Calculations on a free-standing HfO$_{2}$ slab (parent phase: tetragonal P42/nmc, orientation: (001), cation layers: 6) (indexed with a = 3.6 Å, b = 3.6 Å, c = 5.2 Å, 1 × (O → 2 F) per 25 Å² surface cell on each side) with r2SCAN+rVV10 (remark: not checked against measurements; the film left that phase as it relaxed, and what it became depends on the search) yield an area-normalized excess energy ΔE/2A (average of both faces, relative to the crystal and free HF and H$_{2}$O at 0 K) of -0.105 J m⁻², an E$_{rel}$ w.r.t. bulk monoclinic P21/c, HF(g) and H$_{2}$O(g) at 0 K of 100.1 meV per cation, a reaction energy relative to the bare film per O replaced by 2 F, consuming HF and releasing H$_{2}$O (negative if favorable) of -2.982 eV and a size of the vacuum-level shift from one face to the other of 0.00 eV.

With r2SCAN+rVV10, we obtain for an unsupported (011) nanosheet comprising 8 cationic layers of orthorhombic Pca21-Hf$_{0.5}$Zr$_{0.5}$O$_{2}$ (polar axis ∥ c, alternating Hf/Zr planes, 1 × (O → 2 Cl) per face per 37 Å², +/− faces from as-cut P) (remark: not checked against measurements; the film left that phase as it relaxed, and what it became depends on the search) an area-normalized excess energy ΔE/2A (average of both faces, relative to the crystal and free HCl and H$_{2}$O at 0 K) of 0.880 J m⁻², an E$_{rel}$ w.r.t. bulk monoclinic P21/c, HCl(g) and H$_{2}$O(g) at 0 K of 296.1 meV per cation and a vacuum level (VL) offset of the +P face with respect to the −P face of -0.08 eV.

Calculations on a free-standing (001) film of 4 cation layers cut from polar orthorhombic (Pca21) ZrO2 (polar axis c, with 2 × (O replaced by 2 F) on each face per 27 Å² cell, faces named by its polarization as cut) with r2SCAN on r2SCAN+rVV10 geometries (remark: not checked against measurements; the film left that phase as it relaxed, and what it became depends on the search) yield an area-normalized excess energy ΔE/2A (average of both faces, relative to the crystal and free HF and H$_{2}$O at 0 K) of -1.585 J m⁻², an E$_{rel}$ w.r.t. bulk monoclinic P21/c, HF(g) and H$_{2}$O(g) at 0 K of -610.4 meV per cation and a vacuum level (VL) offset of the +P face with respect to the −P face of 0.00 eV.